* VMn2Si [No. 123]: DFT (r2SCAN) (remark: doubtful) electronic DOS in a window of about ±0.2 eV centered on the Fermi energy 0.556 states/eV per atom, Fermi-surface average of vF 2.756 10⁵ m/s, DOS spin polarization near EF -94.56 %, largest local magnetic moment (spin contribution) 0.899 μ_B
* CoV [No. 221], +1% [110] uniaxial strain, lateral dimensions fixed: MEAM (force field) ΔE vs. the undeformed cell 1.017 meV/atom, uniaxial stress σ (positive in tension) 2.847 GPa
* PdO2F2 [No. 2]: r2SCAN+D3(BJ) calculated lowest direct bandgap 1.212 eV
* MnI2 [No. 12]: rVV10 hole eff. mass (directional harmonic avg.) 0.663 m_0, largest local magnetic moment (spin contribution) 4.481 μ_B [experiment: MnI2 (hexagonal, P-3m1): ordered moment 4.6 μB (for Mn, neutron diffraction)]